Crystal; Case; Theory; Result
the first transition state in the aqueous cleavage of the Ge-O bond of Ge(OGeH3)2(OH)-OGeH3 (a cluster model of GeO2) by H3PO4; "3 further explicit waters, etchant at 1 mol/L, associative path; at this point: Ge-O forms"; ωB97M-V/SMD//B3LYP-D4; "Wiberg bond order between the central Ge and the leaving O 0.69; IAO charge on the central Ge atom 1.71 e; IAO charge on the leaving O -0.88 e; Ge-O Wiberg bond order (forming bond) 0.18"
first activated complex formed as HF splits the germanium–oxygen bond of Ge(OH)3-OGe(OH)3 (a cluster mimicking GeO2) in aqueous solution; "4 further explicit waters, etchant at 1 mol/L, associative path; at this point: Ge-F forms"; ωB97M-V/SMD//B3LYP-D4; "Wiberg bond order between the central Ge and the leaving O 0.74; IAO charge on the central Ge atom 1.77 e; IAO charge on the leaving O -0.93 e; Ge-F Wiberg bond order (forming bond) 0.14"